Relaxed structures from a DFT study of the etch step *RuO2 + *Cl → RuO2Cl(g) (the Ru is an adatom, and takes Cl from the terrace) on Ru(10-10) with 6.5 Cl per nm² on its terrace

They can include metastable forms and reference structures, such as a clean host or a free molecule. Learned potentials proposed many of the starting structures, and made any amorphous part.

A slab (Cl6O2Ru65), relaxed in r2SCAN+rVV10 with the first 32 atoms held:
73
Lattice="10.788 0 0 -5.394 8.5036 0 0 0 22.5" pbc="T T F"
Ru 0 1.063 6
Ru 2.697 1.063 6
Ru 5.394 1.063 6
Ru 8.091 1.063 6
Ru -2.697 5.315 6
Ru 0 5.315 6
Ru 2.697 5.315 6
Ru 5.394 5.315 6
Ru -1.349 3.189 6.779
Ru 1.349 3.189 6.779
Ru 4.046 3.189 6.779
Ru 6.743 3.189 6.779
Ru -4.045 7.441 6.779
Ru -1.348 7.441 6.779
Ru 1.349 7.441 6.779
Ru 4.046 7.441 6.779
Ru 1.349 1.063 8.336
Ru 4.045 1.063 8.336
Ru 6.743 1.063 8.336
Ru 9.44 1.063 8.336
Ru -1.349 5.315 8.336
Ru 1.349 5.315 8.336
Ru 4.046 5.315 8.336
Ru 6.743 5.315 8.336
Ru 0 3.189 9.114
Ru 2.697 3.189 9.114
Ru 5.394 3.189 9.114
Ru 8.091 3.189 9.114
Ru -2.697 7.441 9.114
Ru 0 7.441 9.114
Ru 2.697 7.441 9.114
Ru 5.394 7.441 9.114
Ru 0 1.063 10.707
Ru 2.7 1.059 10.718
Ru 5.394 1.063 10.724
Ru 8.089 1.067 10.718
Ru -2.697 5.315 10.72
Ru -0.028 5.322 10.674
Ru 2.697 5.315 10.672
Ru 5.422 5.308 10.674
Ru 1.335 3.197 11.435
Ru 4.059 7.432 11.435
Ru -1.347 3.175 11.477
Ru 4.054 3.189 11.475
Ru 6.739 3.201 11.469
Ru -1.344 7.429 11.469
Ru 1.34 7.44 11.475
Ru -4.046 7.454 11.477
Ru 1.377 5.311 12.949
Ru 4.019 5.318 12.949
Ru 4.072 1.028 13.016
Ru 9.435 1.042 12.998
Ru 1.354 1.085 12.999
Ru 6.716 1.098 13.017
Ru -1.323 5.299 12.995
Ru 6.718 5.331 12.994
Ru 0.02 3.207 13.754
Ru 2.717 3.205 13.765
Ru 8.075 3.198 13.756
Ru 5.353 3.255 13.83
Ru -2.681 7.432 13.754
Ru 0.044 7.373 13.831
Ru 2.678 7.425 13.764
Ru 5.375 7.424 13.755
Ru 2.697 5.315 15.113
O 3.926 3.762 15.284
O 1.47 6.869 15.285
Cl 4.037 0.135 15.391
Cl 9.492 0.196 15.381
Cl 1.299 1.93 15.381
Cl 6.752 1.992 15.391
Cl -1.328 4.417 15.38
Cl 6.719 6.213 15.379

A slab (Cl6O2Ru65, net moment 0.6 μB), relaxed in r2SCAN+rVV10 with the first 32 atoms held:
73
Lattice="10.788 0 0 -5.394 8.5036 0 0 0 22.5" pbc="T T F"
Ru 0 1.063 6
Ru 2.697 1.063 6
Ru 5.394 1.063 6
Ru 8.091 1.063 6
Ru -2.697 5.315 6
Ru 0 5.315 6
Ru 2.697 5.315 6
Ru 5.394 5.315 6
Ru -1.349 3.189 6.779
Ru 1.349 3.189 6.779
Ru 4.046 3.189 6.779
Ru 6.743 3.189 6.779
Ru -4.045 7.441 6.779
Ru -1.348 7.441 6.779
Ru 1.349 7.441 6.779
Ru 4.046 7.441 6.779
Ru 1.349 1.063 8.336
Ru 4.045 1.063 8.336
Ru 6.743 1.063 8.336
Ru 9.44 1.063 8.336
Ru -1.349 5.315 8.336
Ru 1.349 5.315 8.336
Ru 4.046 5.315 8.336
Ru 6.743 5.315 8.336
Ru 0 3.189 9.114
Ru 2.697 3.189 9.114
Ru 5.394 3.189 9.114
Ru 8.091 3.189 9.114
Ru -2.697 7.441 9.114
Ru 0 7.441 9.114
Ru 2.697 7.441 9.114
Ru 5.394 7.441 9.114
Ru 0 1.063 10.706
Ru 2.7 1.059 10.716
Ru 5.393 1.063 10.722
Ru 8.089 1.067 10.716
Ru -2.697 5.315 10.717
Ru -0.027 5.322 10.673
Ru 2.697 5.315 10.672
Ru 5.421 5.307 10.672
Ru 1.335 3.197 11.435
Ru 4.059 7.433 11.435
Ru -1.347 3.176 11.476
Ru 4.054 3.189 11.475
Ru 6.739 3.201 11.469
Ru -1.345 7.429 11.469
Ru 1.34 7.441 11.475
Ru -4.047 7.454 11.477
Ru 1.376 5.312 12.948
Ru 4.018 5.317 12.948
Ru 4.072 1.027 13.015
Ru 9.435 1.041 12.997
Ru 1.353 1.085 12.998
Ru 6.715 1.099 13.017
Ru -1.323 5.299 12.993
Ru 6.717 5.33 12.993
Ru 0.02 3.207 13.753
Ru 2.716 3.204 13.763
Ru 8.074 3.199 13.755
Ru 5.352 3.257 13.83
Ru -2.68 7.431 13.754
Ru 0.042 7.372 13.83
Ru 2.678 7.425 13.764
Ru 5.374 7.423 13.754
Ru 2.697 5.314 15.113
O 3.926 3.762 15.284
O 1.469 6.868 15.284
Cl 4.035 0.134 15.392
Cl 9.49 0.195 15.381
Cl 1.298 1.928 15.38
Cl 6.752 1.988 15.39
Cl -1.327 4.415 15.382
Cl 6.719 6.213 15.381

A slab (Cl6O2Ru65), relaxed in r2SCAN+rVV10 with the first 32 atoms held:
73
Lattice="10.788 0 0 -5.394 8.5036 0 0 0 22.5" pbc="T T F"
Ru 0 1.063 6
Ru 2.697 1.063 6
Ru 5.394 1.063 6
Ru 8.091 1.063 6
Ru -2.697 5.315 6
Ru 0 5.315 6
Ru 2.697 5.315 6
Ru 5.394 5.315 6
Ru -1.349 3.189 6.779
Ru 1.349 3.189 6.779
Ru 4.046 3.189 6.779
Ru 6.743 3.189 6.779
Ru -4.045 7.441 6.779
Ru -1.348 7.441 6.779
Ru 1.349 7.441 6.779
Ru 4.046 7.441 6.779
Ru 1.349 1.063 8.336
Ru 4.045 1.063 8.336
Ru 6.743 1.063 8.336
Ru 9.44 1.063 8.336
Ru -1.349 5.315 8.336
Ru 1.349 5.315 8.336
Ru 4.046 5.315 8.336
Ru 6.743 5.315 8.336
Ru 0 3.189 9.114
Ru 2.697 3.189 9.114
Ru 5.394 3.189 9.114
Ru 8.091 3.189 9.114
Ru -2.697 7.441 9.114
Ru 0 7.441 9.114
Ru 2.697 7.441 9.114
Ru 5.394 7.441 9.114
Ru 0.002 1.058 10.717
Ru 2.697 1.063 10.724
Ru 5.392 1.067 10.717
Ru 8.091 1.063 10.707
Ru -2.725 5.322 10.674
Ru 0.001 5.315 10.673
Ru 2.724 5.307 10.674
Ru 5.394 5.315 10.719
Ru -1.362 3.197 11.435
Ru 1.362 7.433 11.435
Ru 1.357 3.189 11.475
Ru 4.042 3.201 11.47
Ru 6.744 3.175 11.477
Ru -4.041 7.429 11.469
Ru -1.357 7.441 11.475
Ru 4.044 7.454 11.476
Ru -1.321 5.312 12.949
Ru 1.321 5.317 12.949
Ru 1.375 1.027 13.018
Ru 6.737 1.04 12.999
Ru 4.019 1.099 13.017
Ru 9.445 1.085 12.998
Ru 4.021 5.331 12.995
Ru 6.768 5.299 12.995
Ru 0.019 3.204 13.765
Ru 5.376 3.198 13.755
Ru 8.112 3.207 13.755
Ru 2.656 3.256 13.831
Ru -2.655 7.372 13.831
Ru -0.019 7.424 13.764
Ru 2.677 7.423 13.755
Ru 5.411 7.431 13.755
Ru 0.001 5.315 15.114
O 1.229 3.761 15.284
O -1.226 6.87 15.286
Cl 1.34 0.136 15.39
Cl 6.794 0.2 15.379
Cl 9.391 1.931 15.382
Cl 4.055 1.991 15.393
Cl 6.765 4.416 15.38
Cl 4.023 6.212 15.38

A slab (Cl6O2Ru65, net moment 0.6 μB), relaxed in r2SCAN+rVV10 with the first 32 atoms held:
73
Lattice="10.788 0 0 -5.394 8.5036 0 0 0 22.5" pbc="T T F"
Ru 0 1.063 6
Ru 2.697 1.063 6
Ru 5.394 1.063 6
Ru 8.091 1.063 6
Ru -2.697 5.315 6
Ru 0 5.315 6
Ru 2.697 5.315 6
Ru 5.394 5.315 6
Ru -1.349 3.189 6.779
Ru 1.349 3.189 6.779
Ru 4.046 3.189 6.779
Ru 6.743 3.189 6.779
Ru -4.045 7.441 6.779
Ru -1.348 7.441 6.779
Ru 1.349 7.441 6.779
Ru 4.046 7.441 6.779
Ru 1.349 1.063 8.336
Ru 4.045 1.063 8.336
Ru 6.743 1.063 8.336
Ru 9.44 1.063 8.336
Ru -1.349 5.315 8.336
Ru 1.349 5.315 8.336
Ru 4.046 5.315 8.336
Ru 6.743 5.315 8.336
Ru 0 3.189 9.114
Ru 2.697 3.189 9.114
Ru 5.394 3.189 9.114
Ru 8.091 3.189 9.114
Ru -2.697 7.441 9.114
Ru 0 7.441 9.114
Ru 2.697 7.441 9.114
Ru 5.394 7.441 9.114
Ru 0.002 1.059 10.716
Ru 2.697 1.063 10.722
Ru 5.391 1.067 10.716
Ru 8.091 1.063 10.706
Ru -2.725 5.322 10.673
Ru 0 5.314 10.672
Ru 2.724 5.308 10.673
Ru 5.393 5.315 10.716
Ru -1.363 3.196 11.435
Ru 1.362 7.433 11.435
Ru 1.357 3.189 11.475
Ru 4.041 3.201 11.469
Ru 6.743 3.176 11.476
Ru -4.042 7.429 11.469
Ru -1.358 7.441 11.475
Ru 4.043 7.454 11.477
Ru -1.322 5.312 12.948
Ru 1.32 5.317 12.948
Ru 1.375 1.026 13.017
Ru 6.737 1.041 12.998
Ru 4.019 1.099 13.015
Ru 9.444 1.085 12.996
Ru 4.02 5.33 12.993
Ru 6.767 5.299 12.993
Ru 0.018 3.204 13.764
Ru 5.376 3.198 13.754
Ru 8.111 3.206 13.754
Ru 2.655 3.257 13.831
Ru -2.657 7.372 13.83
Ru -0.02 7.424 13.763
Ru 2.676 7.422 13.754
Ru 5.412 7.43 13.755
Ru 0 5.315 15.113
O 1.228 3.761 15.284
O -1.229 6.868 15.284
Cl 1.338 0.137 15.391
Cl 6.792 0.198 15.379
Cl 9.389 1.931 15.381
Cl 4.055 1.99 15.392
Cl 6.764 4.415 15.381
Cl 4.023 6.214 15.381

A slab (Cl6O2Ru65), relaxed in r2SCAN+rVV10 with the first 32 atoms held:
73
Lattice="10.788 0 0 -5.394 8.5036 0 0 0 22.5" pbc="T T F"
Ru 0 1.063 6
Ru 2.697 1.063 6
Ru 5.394 1.063 6
Ru 8.091 1.063 6
Ru -2.697 5.315 6
Ru 0 5.315 6
Ru 2.697 5.315 6
Ru 5.394 5.315 6
Ru -1.349 3.189 6.779
Ru 1.349 3.189 6.779
Ru 4.046 3.189 6.779
Ru 6.743 3.189 6.779
Ru -4.045 7.441 6.779
Ru -1.348 7.441 6.779
Ru 1.349 7.441 6.779
Ru 4.046 7.441 6.779
Ru 1.349 1.063 8.336
Ru 4.045 1.063 8.336
Ru 6.743 1.063 8.336
Ru 9.44 1.063 8.336
Ru -1.349 5.315 8.336
Ru 1.349 5.315 8.336
Ru 4.046 5.315 8.336
Ru 6.743 5.315 8.336
Ru 0 3.189 9.114
Ru 2.697 3.189 9.114
Ru 5.394 3.189 9.114
Ru 8.091 3.189 9.114
Ru -2.697 7.441 9.114
Ru 0 7.441 9.114
Ru 2.697 7.441 9.114
Ru 5.394 7.441 9.114
Ru -0.002 1.059 10.717
Ru 2.697 1.063 10.707
Ru 5.396 1.067 10.717
Ru 8.091 1.063 10.724
Ru -2.725 5.308 10.674
Ru 0 5.315 10.673
Ru 2.725 5.322 10.674
Ru 5.394 5.315 10.718
Ru 1.362 3.197 11.435
Ru -1.362 7.432 11.435
Ru -1.357 3.189 11.475
Ru 4.044 3.175 11.476
Ru 6.747 3.201 11.469
Ru 1.357 7.441 11.475
Ru 4.041 7.428 11.469
Ru -4.044 7.454 11.477
Ru -1.321 5.317 12.949
Ru 1.321 5.312 12.949
Ru 4.051 1.041 12.998
Ru 9.413 1.026 13.017
Ru 1.344 1.085 12.998
Ru 6.769 1.099 13.017
Ru 4.021 5.298 12.995
Ru 6.768 5.331 12.995
Ru -0.019 3.205 13.764
Ru 2.677 3.206 13.755
Ru 5.411 3.198 13.755
Ru 8.133 3.257 13.831
Ru -2.677 7.423 13.754
Ru 0.02 7.426 13.765
Ru 2.655 7.373 13.831
Ru 5.377 7.431 13.755
Ru 0.001 5.314 15.114
O -1.227 3.761 15.286
O 1.228 6.868 15.285
Cl 9.449 0.136 15.391
Cl 3.996 0.196 15.381
Cl 1.399 1.928 15.381
Cl 6.734 1.991 15.391
Cl 4.023 4.418 15.379
Cl 6.765 6.214 15.381

A slab (Cl6O2Ru65, net moment 0.6 μB), relaxed in r2SCAN+rVV10 with the first 32 atoms held:
73
Lattice="10.788 0 0 -5.394 8.5036 0 0 0 22.5" pbc="T T F"
Ru 0 1.063 6
Ru 2.697 1.063 6
Ru 5.394 1.063 6
Ru 8.091 1.063 6
Ru -2.697 5.315 6
Ru 0 5.315 6
Ru 2.697 5.315 6
Ru 5.394 5.315 6
Ru -1.349 3.189 6.779
Ru 1.349 3.189 6.779
Ru 4.046 3.189 6.779
Ru 6.743 3.189 6.779
Ru -4.045 7.441 6.779
Ru -1.348 7.441 6.779
Ru 1.349 7.441 6.779
Ru 4.046 7.441 6.779
Ru 1.349 1.063 8.336
Ru 4.045 1.063 8.336
Ru 6.743 1.063 8.336
Ru 9.44 1.063 8.336
Ru -1.349 5.315 8.336
Ru 1.349 5.315 8.336
Ru 4.046 5.315 8.336
Ru 6.743 5.315 8.336
Ru 0 3.189 9.114
Ru 2.697 3.189 9.114
Ru 5.394 3.189 9.114
Ru 8.091 3.189 9.114
Ru -2.697 7.441 9.114
Ru 0 7.441 9.114
Ru 2.697 7.441 9.114
Ru 5.394 7.441 9.114
Ru -0.003 1.058 10.716
Ru 2.698 1.063 10.706
Ru 5.396 1.067 10.716
Ru 8.091 1.063 10.722
Ru -2.725 5.307 10.673
Ru 0 5.315 10.672
Ru 2.724 5.322 10.673
Ru 5.394 5.315 10.716
Ru 1.362 3.196 11.435
Ru -1.363 7.433 11.435
Ru -1.357 3.189 11.475
Ru 4.044 3.176 11.476
Ru 6.746 3.2 11.468
Ru 1.357 7.441 11.476
Ru 4.041 7.428 11.469
Ru -4.044 7.454 11.477
Ru -1.321 5.317 12.948
Ru 1.321 5.312 12.948
Ru 4.05 1.041 12.996
Ru 9.413 1.027 13.015
Ru 1.343 1.085 12.997
Ru 6.769 1.099 13.017
Ru 4.02 5.298 12.993
Ru 6.767 5.33 12.993
Ru -0.019 3.204 13.764
Ru 2.677 3.206 13.754
Ru 5.411 3.198 13.754
Ru 8.132 3.258 13.831
Ru -2.678 7.423 13.753
Ru 0.019 7.425 13.763
Ru 2.654 7.373 13.831
Ru 5.377 7.431 13.755
Ru 0 5.315 15.113
O -1.23 3.763 15.284
O 1.227 6.87 15.285
Cl 9.45 0.135 15.392
Cl 3.995 0.195 15.382
Cl 1.398 1.929 15.38
Cl 6.732 1.989 15.391
Cl 4.023 4.417 15.381
Cl 6.764 6.213 15.381

A slab (Cl6O2Ru65, net moment 0.6 μB), relaxed in r2SCAN+rVV10 with the first 32 atoms held:
73
Lattice="10.788 0 0 -5.394 8.5036 0 0 0 25" pbc="T T F"
Ru 0 1.063 6
Ru 2.697 1.063 6
Ru 5.394 1.063 6
Ru 8.091 1.063 6
Ru -2.697 5.315 6
Ru 0 5.315 6
Ru 2.697 5.315 6
Ru 5.394 5.315 6
Ru -1.349 3.189 6.779
Ru 1.349 3.189 6.779
Ru 4.046 3.189 6.779
Ru 6.743 3.189 6.779
Ru -4.045 7.441 6.779
Ru -1.348 7.441 6.779
Ru 1.349 7.441 6.779
Ru 4.046 7.441 6.779
Ru 1.349 1.063 8.336
Ru 4.045 1.063 8.336
Ru 6.743 1.063 8.336
Ru 9.44 1.063 8.336
Ru -1.349 5.315 8.336
Ru 1.349 5.315 8.336
Ru 4.046 5.315 8.336
Ru 6.743 5.315 8.336
Ru 0 3.189 9.114
Ru 2.697 3.189 9.114
Ru 5.394 3.189 9.114
Ru 8.091 3.189 9.114
Ru -2.697 7.441 9.114
Ru 0 7.441 9.114
Ru 2.697 7.441 9.114
Ru 5.394 7.441 9.114
Ru 0 1.063 10.706
Ru 2.7 1.059 10.716
Ru 5.393 1.063 10.722
Ru 8.089 1.067 10.716
Ru -2.697 5.315 10.717
Ru -0.027 5.322 10.673
Ru 2.697 5.315 10.672
Ru 5.421 5.307 10.672
Ru 1.335 3.197 11.435
Ru 4.059 7.433 11.435
Ru -1.347 3.176 11.476
Ru 4.054 3.189 11.475
Ru 6.739 3.201 11.469
Ru -1.345 7.429 11.469
Ru 1.34 7.441 11.475
Ru -4.047 7.454 11.477
Ru 1.376 5.312 12.948
Ru 4.018 5.317 12.948
Ru 4.072 1.027 13.015
Ru 9.435 1.041 12.997
Ru 1.353 1.085 12.998
Ru 6.715 1.099 13.017
Ru -1.323 5.299 12.993
Ru 6.717 5.331 12.993
Ru 0.02 3.207 13.753
Ru 2.716 3.204 13.763
Ru 8.074 3.199 13.755
Ru 5.352 3.257 13.83
Ru -2.68 7.431 13.754
Ru 0.041 7.372 13.83
Ru 2.678 7.425 13.764
Ru 5.374 7.423 13.754
Ru 2.697 5.314 15.113
O 3.926 3.762 15.284
O 1.468 6.868 15.284
Cl 4.035 0.134 15.393
Cl 9.49 0.195 15.381
Cl 1.298 1.928 15.38
Cl 6.752 1.988 15.39
Cl -1.327 4.415 15.382
Cl 6.719 6.213 15.381

A slab (Cl5Ru64, net moment 0.3 μB), relaxed in r2SCAN+rVV10 with the first 32 atoms held:
69
Lattice="10.788 0 0 -5.394 8.5036 0 0 0 25" pbc="T T F"
Ru 0 1.063 6
Ru 2.697 1.063 6
Ru 5.394 1.063 6
Ru 8.091 1.063 6
Ru -2.697 5.315 6
Ru 0 5.315 6
Ru 2.697 5.315 6
Ru 5.394 5.315 6
Ru -1.349 3.189 6.779
Ru 1.349 3.189 6.779
Ru 4.046 3.189 6.779
Ru 6.743 3.189 6.779
Ru -4.045 7.441 6.779
Ru -1.348 7.441 6.779
Ru 1.349 7.441 6.779
Ru 4.046 7.441 6.779
Ru 1.349 1.063 8.336
Ru 4.045 1.063 8.336
Ru 6.743 1.063 8.336
Ru 9.44 1.063 8.336
Ru -1.349 5.315 8.336
Ru 1.349 5.315 8.336
Ru 4.046 5.315 8.336
Ru 6.743 5.315 8.336
Ru 0 3.189 9.114
Ru 2.697 3.189 9.114
Ru 5.394 3.189 9.114
Ru 8.091 3.189 9.114
Ru -2.697 7.441 9.114
Ru 0 7.441 9.114
Ru 2.697 7.441 9.114
Ru 5.394 7.441 9.114
Ru 0.008 1.07 10.7
Ru 2.701 1.06 10.714
Ru 5.39 1.069 10.709
Ru 8.083 1.078 10.695
Ru -2.697 5.314 10.722
Ru -0.012 5.312 10.699
Ru 2.7 5.308 10.684
Ru 5.402 5.312 10.703
Ru 1.349 7.433 11.447
Ru -1.348 3.179 11.477
Ru 1.35 3.193 11.475
Ru 4.043 3.178 11.467
Ru 6.742 3.198 11.49
Ru -4.043 7.448 11.474
Ru -1.349 7.424 11.484
Ru 4.045 7.439 11.455
Ru 9.426 1.039 12.998
Ru 1.339 1.077 12.996
Ru 4.061 1.057 13.011
Ru 6.755 1.05 12.966
Ru -1.346 5.268 13.006
Ru 1.369 5.342 12.981
Ru 4.036 5.284 12.974
Ru 6.722 5.331 13.013
Ru 5.383 3.219 13.726
Ru 2.698 3.252 13.727
Ru 0.077 7.403 13.717
Ru 2.704 7.445 13.681
Ru 5.337 7.499 13.709
Ru 8.043 3.13 13.813
Ru 0.04 3.172 13.774
Ru -2.714 7.46 13.755
Cl -1.305 4.496 15.329
Cl 4.148 0.086 15.369
Cl 6.633 6.369 15.406
Cl 1.481 2.232 15.519
Cl 6.55 2.682 15.712

A slab (Cl6O2Ru65, net moment 0.2 μB), relaxed in r2SCAN+rVV10 with the first 32 atoms held:
73
Lattice="10.788 0 0 -5.394 8.5036 0 0 0 25" pbc="T T F"
Ru 0 1.063 6
Ru 2.697 1.063 6
Ru 5.394 1.063 6
Ru 8.091 1.063 6
Ru -2.697 5.315 6
Ru 0 5.315 6
Ru 2.697 5.315 6
Ru 5.394 5.315 6
Ru -1.349 3.189 6.779
Ru 1.349 3.189 6.779
Ru 4.046 3.189 6.779
Ru 6.743 3.189 6.779
Ru -4.045 7.441 6.779
Ru -1.348 7.441 6.779
Ru 1.349 7.441 6.779
Ru 4.046 7.441 6.779
Ru 1.349 1.063 8.336
Ru 4.045 1.063 8.336
Ru 6.743 1.063 8.336
Ru 9.44 1.063 8.336
Ru -1.349 5.315 8.336
Ru 1.349 5.315 8.336
Ru 4.046 5.315 8.336
Ru 6.743 5.315 8.336
Ru 0 3.189 9.114
Ru 2.697 3.189 9.114
Ru 5.394 3.189 9.114
Ru 8.091 3.189 9.114
Ru -2.697 7.441 9.114
Ru 0 7.441 9.114
Ru 2.697 7.441 9.114
Ru 5.394 7.441 9.114
Ru -0.037 1.049 10.663
Ru 2.697 1.057 10.681
Ru 5.418 1.072 10.674
Ru 8.089 1.064 10.722
Ru -2.702 5.316 10.72
Ru 0.002 5.318 10.694
Ru 2.701 5.321 10.698
Ru 5.396 5.317 10.726
Ru 1.33 3.169 11.407
Ru -1.335 7.446 11.448
Ru -1.348 3.205 11.476
Ru 4.053 3.191 11.467
Ru 6.739 3.175 11.474
Ru -4.054 7.441 11.484
Ru 1.346 7.428 11.479
Ru 4.046 7.448 11.469
Ru 6.716 1.045 13.001
Ru 1.372 1.077 12.957
Ru 4.009 1.052 12.974
Ru 9.47 1.069 12.998
Ru -1.337 5.341 13.009
Ru 1.363 5.254 12.96
Ru 6.725 5.284 13.019
Ru 4.053 5.354 13.022
Ru 0.055 3.227 13.714
Ru 2.675 3.181 13.737
Ru 5.32 3.143 13.819
Ru 8.099 3.182 13.753
Ru 2.717 7.449 13.764
Ru -2.685 7.489 13.814
Ru -0.02 7.458 13.759
Ru 5.41 7.514 13.84
Ru 2.692 1.127 15.171
O -3.985 7.986 15.226
Cl 6.727 0.206 15.35
O 3.852 2.775 15.259
Cl -1.202 6.092 15.347
Cl -1.253 2.074 15.394
Cl 6.76 4.42 15.357
Cl 3.978 6.185 15.378
Cl 3.243 0.6 17.318

A slab (Cl6O2Ru65, net moment 0.6 μB), relaxed in r2SCAN+rVV10 with the first 32 atoms held:
73
Lattice="10.788 0 0 -5.394 8.5036 0 0 0 25" pbc="T T F"
Ru 0 1.063 6
Ru 2.697 1.063 6
Ru 5.394 1.063 6
Ru 8.091 1.063 6
Ru -2.697 5.315 6
Ru 0 5.315 6
Ru 2.697 5.315 6
Ru 5.394 5.315 6
Ru -1.349 3.189 6.779
Ru 1.349 3.189 6.779
Ru 4.046 3.189 6.779
Ru 6.743 3.189 6.779
Ru -4.045 7.441 6.779
Ru -1.348 7.441 6.779
Ru 1.349 7.441 6.779
Ru 4.046 7.441 6.779
Ru 1.349 1.063 8.336
Ru 4.045 1.063 8.336
Ru 6.743 1.063 8.336
Ru 9.44 1.063 8.336
Ru -1.349 5.315 8.336
Ru 1.349 5.315 8.336
Ru 4.046 5.315 8.336
Ru 6.743 5.315 8.336
Ru 0 3.189 9.114
Ru 2.697 3.189 9.114
Ru 5.394 3.189 9.114
Ru 8.091 3.189 9.114
Ru -2.697 7.441 9.114
Ru 0 7.441 9.114
Ru 2.697 7.441 9.114
Ru 5.394 7.441 9.114
Ru -0.001 1.067 10.717
Ru 2.69 1.064 10.715
Ru 5.395 1.059 10.694
Ru 8.088 1.066 10.698
Ru -2.703 5.315 10.716
Ru -0.036 5.315 10.677
Ru 2.697 5.303 10.684
Ru 5.41 5.32 10.688
Ru 4.069 7.438 11.442
Ru -1.347 3.186 11.464
Ru 1.333 3.181 11.478
Ru 4.051 3.194 11.469
Ru 6.738 3.189 11.461
Ru -4.053 7.423 11.482
Ru -1.359 7.45 11.454
Ru 1.345 7.438 11.452
Ru 6.73 1.07 12.94
Ru 1.362 5.301 12.929
Ru 1.33 1.028 13
Ru 4.082 1.067 13.015
Ru 9.424 1.055 13.007
Ru -1.318 5.335 12.99
Ru 4.009 5.342 13
Ru 6.721 5.295 13.001
Ru 8.103 3.183 13.742
Ru -2.672 7.443 13.748
Ru 2.672 7.454 13.725
Ru 2.715 3.207 13.797
Ru 5.387 3.192 13.762
Ru 0.007 3.251 13.812
Ru 5.35 7.406 13.8
Ru 0.035 7.441 13.852
O 1.333 3.824 15.23
Ru 2.49 5.378 15.178
O 1.45 7.307 15.243
Cl 1.384 0.234 15.322
Cl 4.159 1.892 15.39
Cl 9.372 1.938 15.38
Cl 6.762 4.393 15.365
Cl -1.408 6.255 15.435
Cl 4.349 6.615 15.927

A slab (Cl6O2Ru65, net moment 0.2 μB), relaxed in r2SCAN+rVV10 with the first 32 atoms held:
73
Lattice="10.788 0 0 -5.394 8.5036 0 0 0 25" pbc="T T F"
Ru 0 1.063 6
Ru 2.697 1.063 6
Ru 5.394 1.063 6
Ru 8.091 1.063 6
Ru -2.697 5.315 6
Ru 0 5.315 6
Ru 2.697 5.315 6
Ru 5.394 5.315 6
Ru -1.349 3.189 6.779
Ru 1.349 3.189 6.779
Ru 4.046 3.189 6.779
Ru 6.743 3.189 6.779
Ru -4.045 7.441 6.779
Ru -1.348 7.441 6.779
Ru 1.349 7.441 6.779
Ru 4.046 7.441 6.779
Ru 1.349 1.063 8.336
Ru 4.045 1.063 8.336
Ru 6.743 1.063 8.336
Ru 9.44 1.063 8.336
Ru -1.349 5.315 8.336
Ru 1.349 5.315 8.336
Ru 4.046 5.315 8.336
Ru 6.743 5.315 8.336
Ru 0 3.189 9.114
Ru 2.697 3.189 9.114
Ru 5.394 3.189 9.114
Ru 8.091 3.189 9.114
Ru -2.697 7.441 9.114
Ru 0 7.441 9.114
Ru 2.697 7.441 9.114
Ru 5.394 7.441 9.114
Ru 0 1.063 10.723
Ru 2.695 1.06 10.718
Ru 5.395 1.063 10.683
Ru 8.093 1.066 10.719
Ru -2.697 5.315 10.717
Ru -0.029 5.304 10.663
Ru 2.697 5.315 10.68
Ru 5.424 5.326 10.663
Ru 4.055 3.202 11.425
Ru 1.339 7.428 11.425
Ru -1.343 3.204 11.473
Ru 1.339 3.189 11.471
Ru 6.744 3.18 11.472
Ru -4.051 7.425 11.473
Ru -1.35 7.449 11.471
Ru 4.056 7.44 11.471
Ru 1.338 1.028 13.02
Ru 6.767 1.019 12.963
Ru 4.02 1.107 12.962
Ru 9.449 1.098 13.02
Ru -1.311 5.334 13.003
Ru 1.366 5.345 12.97
Ru 4.028 5.284 12.97
Ru 6.706 5.297 13.003
Ru 2.693 3.239 13.748
Ru 2.701 7.391 13.748
Ru 0.055 3.236 13.832
Ru 5.349 3.184 13.767
Ru 8.115 3.212 13.752
Ru -2.72 7.419 13.753
Ru 0.043 7.446 13.767
Ru 5.337 7.394 13.832
Cl 5.4 1.063 15.132
Ru 2.694 5.315 15.172
O 1.501 3.639 15.252
O 3.893 6.989 15.252
Cl 1.428 0.198 15.367
Cl 9.361 1.93 15.367
Cl 6.696 4.424 15.368
Cl -1.302 6.206 15.368
Cl 2.682 5.329 17.439
